crystal  symmetry  case  theory  remark  result
4H-SiC  P63mc  B on C's site next to S on C's site, 4H polytype, charge +1, Cs symmetry  HSE06 at r2SCAN's lattice  -  mean separation of the defect's boron atom from 4 neighbouring silicon atoms 1.904 Å
hydroxylated (-111) surface of monoclinic HfO2, bearing 2.3 terminal and 2.3 bridging OH groups per square nanometre  -  reaction CoCp(CO)2 → Co(C5H5)(CO)* + CO (neutral ligand's displacement), lateral cell area of 1.31 nm²  transition-state theory on HSE06-D3(BJ)//r2SCAN+rVV10  not checked against measurements; a spin crossing wasn't calculated; its electronic state is in doubt; the barrier may be largely the molecule's release from another site; the products lie above the transition state  log10(rate/s⁻¹) per free site from the gas at 1 Torr, 100 °C -3.0; log10(rate/s⁻¹) per free site from the gas at 1 Torr, 200 °C -2.2; log10(rate/s⁻¹) per free site from the gas at 1 Torr, 300 °C -1.7; log10(rate/s⁻¹) per free site from the gas at 1 Torr, 400 °C -1.3; lg(k/s⁻¹), adsorbed state → TS, at 100 °C -2.7; lg(k/s⁻¹), adsorbed state → TS, at 200 °C 0.9
V_O defect in the interface region of a-HfO2 on a-Al2O3  -  1.9 Å deep in a-Al2O3, measured from interface 1  HSE06  one site in one model; a lower structure may be missing; this method missed its lab check  trap energy ET − EV for the +2/0 transition, with respect to the a-HfO2 valence band 3.89 eV
clean Si(111)-2×2 with adatoms  -  reaction Si4H10(g) → Si2H5* + Si2H5* (dissociative adsorption; Si2H5 goes to the Si rest atom and Si2H5 to the Si adatom) at an adatom and the nearest rest atom (bare Si and bare Si), 1.54 nm² cell  r2SCAN+rVV10  -  Si-Si distance at the transition state (a bond that the reaction forms, shorter of two) 2.83 Å; Si-Si distance at the transition state (a bond that the reaction forms, longer of two) 3.01 Å; d(Si–Si) at the TS (bond cleaved) 2.47 Å; νi(TS), lower bound 99 1/cm
α-cristobalite SiO2(101) with 4.9 single silanols per nm²  -  band of the symmetric Si-O stretch of O bonded to two Si (mixed with the Si-C stretch of CH2 bonded to C and Si; skeletal bend at Si bonded to C and three O; one mode per cell) at the reacting site after the step O-H* + Si(nPr)(OMe)3 → O-Si(nPr)(OMe)2* + MeOH, 1.6 nm² cell  PBEsol  such values missed their lab check in r2SCAN+rVV10; the product may have lower forms; less sure, as it couples to atoms that were held  harmonic vibrational frequency 737 1/cm
amorphous oxide with a metal composition of In:Ga:Zn = 1:2:1  -  O atom (bonded to 2 Ga and 1 Zn; to 2 Ga and 2 Zn without the defect; 2.98 Å from the defect) at interstitial H (charge -1; as H on metal; nearest metals Zn at 1.6 Å, Zn at 1.8 Å, Zn at 2.9 Å, In at 3.3 Å and Ga at 3.5 Å)  LAK on r2SCAN geometries  such values missed their lab check; a learned potential made the glass; usually not the lowest form at this charge; includes a lasting rearrangement of the glass  ¹⁷O NMR quadrupolar coupling parameter C_Q 4.75 MHz
HfO4Zr  Cmmm  Mn_i defect  r2SCAN  a lower state may be missing  unpaired-spin count for q = +4 3; unpaired-spin count for q = +3 4; unpaired-spin count for q = +2 5; unpaired-spin count for q = +1 4; unpaired-spin count for q = -3 0.0; local magnetic moment on the Mn atom in charge state +4, within its PAW sphere 2.79 μ_B
hydroxylated (-111) surface of monoclinic ZrO2 with 4.5 bridging OH groups per nm²  -  surface O atom (bonded to 3 Zr, and to Si of the adsorbate; 0.6 Å below the adsorbate-free surface's top heavy atom) beside intact adsorbed Si(nPr)Cl3, at a coverage of 0.75/nm²  r2SCAN ΔSCF on r2SCAN+rVV10 geometries  its lab check passed, but had no case like this; partly dissociated, with a bond stretched by over 18%; at best metastable, as a reacted form is lower; a bond of the surface opens  O 1s binding energy (referenced to the vacuum level of the adsorbate-free surface, calibrated to one measured line) 535.46 eV; XPS chemical shift of O 1s from the substrate component 0.80 eV; O 1s BE shift from the substrate line (initial-state part only) 0.51 eV; final-state contribution to the O 1s core-level shift relative to the substrate peak 0.29 eV
bare (001) surface of C54-TiSi2  -  N atom (in C8H24N4Ta; bonded to 2 C and Ta; N-C 1.44 to 1.46 Å, N-Ta 2.04 Å) of reacted Ta(NMe2)5 (split into C8H24N4Ta (on Si and Ti) and C2H6N (on Ti)), at a coverage of 0.64/nm²  RPBE ΔSCF on r2SCAN+rVV10 geometries  not checked against measurements; the thin slab distorts; the surface is metastable, as it has a lower form; other products may be lower  core-level N 1s binding-energy shift (relative to N bonded to 2 C and Ta in gaseous Ta(NMe2)5, a mean over 5 such atoms, after adding the adsorbate-free surface's work function) -0.81 eV
gaseous PtOBr  -  name: bromooxoplatinum  binary-encounter-Bethe (BEB) theory on G0W0 levels//ωB97X-D3(BJ)  not checked against measurements; a ground state's spin is unsure; spin-contaminated  electron-impact ionisation rate coefficient for Maxwellian electrons at kT = 2 eV 2.7e-16 m³/s; electron-impact ionisation rate coefficient for Maxwellian electrons at kT = 3 eV 2.4e-15 m³/s; electron-impact ionisation rate coefficient for Maxwellian electrons at kT = 5 eV 1.6e-14 m³/s; electron-impact ionisation rate coefficient for Maxwellian electrons at kT = 10 eV 8.1e-14 m³/s
ZrSSe/SnSe2 heterobilayer (ZrSSe on top, ordered Se-Zr-S from the bottom) under interlayer sliding from AbC AbC to AbC BcA stacking  -  stacking order: bottom → top, anions: uppercase, in-plane lattices: strained to match  rev-vdW-DF2  not checked against measurements  lattice const. 3.772 Å; change in the potential step ΔV = V(vacuum above) − V(vacuum below) 54.6 mV; switchable 2D polarization (half the absolute change in out-of-plane dipole moment per unit area) 0.242 pC/m
near-interface Ga dangling bond (N3 backbonds) + OH, SiO2 on polar Al0.25Ga0.75N  -  in Al0.25Ga0.75N, 0.6 Å from the metal-polar Al0.25Ga0.75N(0001)/SiO2 interface (no. 1)  HSE06  one site in one model; the passivant also bonds to other atoms  total spin moment in charge state +2 0.00 μ_B